First-principles data

Formula, Space group, Method, Remark, Formation energy referenced to the P-31m phases of AlSiO3 and AlSiS3 [meV atom⁻¹]
Al2Si2S3O3, "P1, no. 1", BEEF-vdW, doubtful: the cell and its end members may not have kept one structure, 107.8
Al2Si2S5O, Cm, LDA, -, 61.77